First-principles data

(001)-oriented orthorhombic YbAuIn2 surface (#63), 11.3 Å thick film
functional: DFT (r2SCAN)
remark: doubtful
density of states within about 0.2 eV of the Fermi level: 0.550 states/eV per atom

orthorhombic Sc3In5 (#65), aluminum substitutional on indium (site 3 of 3), 1 in every 20 substituted
functional: SevenNet-l3i5 (machine-learned potential)
substitution energy: 0.03 eV

triclinic In2Al4N3P3 (#1)
functional: DFT (r2SCAN)
lattice constant a: 3.522 Å
lattice constant b: 6.074 Å
lattice constant c: 9.453 Å

Mg2SeI2, two-dimensional (2D) nanosheet
functional: hybrid DFT (HSE06)
calculated widest gap near the Fermi level: 3.502 eV
calculated gap between filled and empty levels: 3.502 eV

(010)-oriented monoclinic Sc3SiTe2 surface (#12), 12.0 Å thick film
functional: DFT (r2SCAN)
mean distance to the nearest neighbour: 2.752 Å
distance between the film's outermost nuclei: 10.42 Å
shortest distance between two atoms: 2.664 Å

(110)-oriented tetragonal Mg3Sc4Ru surface (#123), 11.4 Å thick film
functional: PET-OMat-S (machine-learned potential)
surface energy: 1.12 J/m²

(100)-oriented orthorhombic YRu2CP surface (#63), 3.7 Å thick film
functional: r2SCAN+SOC
density of states within about 0.2 eV of the Fermi level: 0.445 states/eV per atom

tetragonal Sc5Pt4Sn (#123)
functional: PET-OMat-S (machine-learned potential)
remark: without LO-TO splitting
top optical phonon: 267 cm⁻¹

tetragonal AuCu3Al2 (#141)
functional: DFT (PBEsol)
elastic constant C33: 222.0 GPa
elastic constant C44: 84.53 GPa
Poisson's ratio (Hill average): 0.323

trigonal RuCoCu2Al6 (#156)
functional: hybrid DFT (HSE06)
calculated band gap: 0.00 eV

monoclinic K2HgSeTe (#11)
functional: MACE-MPA-0 (machine-learned potential)
shear modulus (Hill average): 6.65 GPa
Young's modulus (Hill average): 17.13 GPa
Poisson's ratio (Hill average): 0.288
longitudinal speed of sound in a polycrystal: 2.331 km/s
transverse speed of sound in a polycrystal: 1.272 km/s
elastic Debye temperature: 124.3 K

monoclinic Bi2Sb4Se4Te5 (#8), two-dimensional (2D) nanosheet, thickness 1 layer
functional: HISS
calculated band gap: 0.98 eV

(10-10)-oriented trigonal TiRu3Al2 surface (#164), 11.1 Å thick film
functional: AM05
remark: doubtful: it includes the strain energy of another functional's geometry
surface energy: 2.97 J/m²

orthorhombic In4GaB2As7 (#44)
functional: DFT (r2SCAN)
lattice constant a: 3.975 Å
lattice constant b: 28.33 Å
lattice constant c: 5.674 Å

tetragonal Ba3AlO5 (#140), zinc substitutional on aluminum, 1 in every 8 substituted
functional: vdW-DF-cx
density of states within about 0.4 eV of the Fermi level: 0.886 states/eV per atom

rhombohedral In2GaAl3N6 (#146), carbon substitutional on nitrogen (site 2 of 4), 1 in every 24 substituted
functional: r2SCAN+D3(BJ)-ATM
calculated widest gap near the Fermi level: 1.153 eV
calculated gap between filled and empty levels: 0.386 eV